DFT results

Compound; Space group; Method; Result
CaMnNiP2; I-4m2, No. 119; r²SCAN; "μ_Ca 0.03 Bohr magnetons; μ_Mn 3.16 Bohr magnetons; μ_Ni 0.12 Bohr magnetons; μ_P -0.07 Bohr magnetons"
Na2MnFeF7; Imma; r2SCAN+U; "μ_Mn 4.16 Bohr magnetons; μ_Fe -4.05 Bohr magnetons"